Calculated properties

hexagonal Y4SnC2Bi (space group P-6m2, no. 187)
functional: r2SCAN meta-GGA
absolute value of the nuclear quadrupole coupling constant of bismuth: 845 MHz
highest pure quadrupole resonance frequency of bismuth: 141 MHz

NASICON-type AgSn2(PO4)3
functional: r2SCAN shifted to the HSE06 gap
refractive index perpendicular to the c axis at 589 nm: 1.64
index of refraction for c-polarized light (589 nm): 1.66